Q: What does r2SCAN+U give for Mn$_{3}$Si$_{2}$O(PO$_{4}$)$_{6}$ (space group R$\bar{3}$c)?
A: The K$_{0}$ is 78 GPa.